According to r²SCAN, harmonic, TiRh₈Cu₃Sn₄ (space group Pm-3m, No. 221) (element: Sn) has a lowest optical phonon at Γ (negative if imaginary) by r2SCAN of 78 cm⁻¹, a highest phonon at Γ without the LO shift by r2SCAN of 256 cm⁻¹, a lowest phonon among the waves that double the cell (negative if imaginary) by r2SCAN of 50 cm⁻¹, a most imaginary phonon (negative, or 0 if there is none) by r2SCAN of 0 cm⁻¹, a top of the phonon spectrum by r2SCAN of 256 cm⁻¹ and a mean phonon frequency by r2SCAN of 156 cm⁻¹.

According to harmonic phonons (r²SCAN, with PBEsol's Born charges), GdIrH₆ (space group F-43m, No. 216) (element: H) has a lowest optical phonon at Γ (negative if imaginary) by r2SCAN of 134 cm⁻¹, a highest phonon at Γ without the LO shift by r2SCAN of 2097 cm⁻¹, a lowest phonon among the waves that double the cell (negative if imaginary) by r2SCAN of 50 cm⁻¹, a most imaginary phonon (negative, or 0 if there is none) by r2SCAN of 0 cm⁻¹, a top of the phonon spectrum by r2SCAN of 2097 cm⁻¹ and a mean phonon frequency by r2SCAN of 903 cm⁻¹.

According to r²SCAN, harmonic, NaCuSe (space group P4/nmm, No. 129) (element: Cu) has a lowest optical phonon at Γ (negative if imaginary) by r2SCAN of 39 cm⁻¹, a highest phonon at Γ without the LO shift by r2SCAN of 186 cm⁻¹, a lowest phonon among the waves that double the cell (negative if imaginary) by r2SCAN of 20 cm⁻¹, a most imaginary phonon (negative, or 0 if there is none) by r2SCAN of 0 cm⁻¹, a top of the phonon spectrum by r2SCAN of 210 cm⁻¹ and a mean phonon frequency by r2SCAN of 125 cm⁻¹.

According to r²SCAN, harmonic, stannite Cu₂HgSnSe₄ (element: Cu) has a lowest optical phonon at Γ (negative if imaginary) by r2SCAN of 36 cm⁻¹, a highest phonon at Γ without the LO shift by r2SCAN of 229 cm⁻¹, a lowest phonon among the waves that double the cell (negative if imaginary) by r2SCAN of 28 cm⁻¹, a most imaginary phonon (negative, or 0 if there is none) by r2SCAN of 0 cm⁻¹, a top of the phonon spectrum by r2SCAN of 234 cm⁻¹ and a mean phonon frequency by r2SCAN of 127 cm⁻¹.

At the r²SCAN, harmonic level, NaZnP (space group P-6m2) (element: Na) shows a lowest optical phonon at Γ (negative if imaginary) by r2SCAN of 116 cm⁻¹, a highest phonon at Γ without the LO shift by r2SCAN of 349 cm⁻¹, a lowest phonon among the waves that double the cell (negative if imaginary) by r2SCAN of 35 cm⁻¹, a most imaginary phonon (negative, or 0 if there is none) by r2SCAN of 0 cm⁻¹, a top of the phonon spectrum by r2SCAN of 393 cm⁻¹ and a mean phonon frequency by r2SCAN of 177 cm⁻¹.

At the r²SCAN, harmonic level, PbHfF₆ (space group Cmme, No. 67) shows a lowest optical phonon at Γ (negative if imaginary) by r2SCAN of -29 cm⁻¹, a highest phonon at Γ without the LO shift by r2SCAN of 568 cm⁻¹, a lowest phonon among the waves that double the cell (negative if imaginary) by r2SCAN of 37 cm⁻¹, a most imaginary phonon (negative, or 0 if there is none) by r2SCAN of -29 cm⁻¹ and a top of the phonon spectrum by r2SCAN of 575 cm⁻¹.

At the r²SCAN, harmonic level, TaOsSb (space group F-43m) (element: Sb) shows a lowest optical phonon at Γ (negative if imaginary) by r2SCAN of 160 cm⁻¹, a highest phonon at Γ without the LO shift by r2SCAN of 200 cm⁻¹, a lowest phonon among the waves that double the cell (negative if imaginary) by r2SCAN of 96 cm⁻¹, a most imaginary phonon (negative, or 0 if there is none) by r2SCAN of 0 cm⁻¹, a top of the phonon spectrum by r2SCAN of 247 cm⁻¹ and a mean phonon frequency by r2SCAN of 158 cm⁻¹.

At the r²SCAN, harmonic level, CoNiBeSi (space group F-43m, No. 216) shows a lowest optical phonon at Γ (negative if imaginary) by r2SCAN of 260 cm⁻¹, a highest phonon at Γ without the LO shift by r2SCAN of 426 cm⁻¹, a lowest phonon among the waves that double the cell (negative if imaginary) by r2SCAN of 164 cm⁻¹, a most imaginary phonon (negative, or 0 if there is none) by r2SCAN of 0 cm⁻¹, a top of the phonon spectrum by r2SCAN of 478 cm⁻¹ and a mean phonon frequency by r2SCAN of 306 cm⁻¹.